First-principles data

| formula | symmetry | method | computed energy gap between occupied and unoccupied states [eV] |
|---|---|---|---|
| monoclinic GeSi₃C₃Sn | C2, #5 | DFT-PBEsol | 0.199 |